K3H2F (Immm), at 3 GPa | HSE06 hybrid DFT | calculated direct band gap 5.297 eV